First-principles data

compound & symmetry & method & calculated bandgap [eV] \\
\hline
Ir2B3 & P63/mmc & HSE12 & 0.0 \\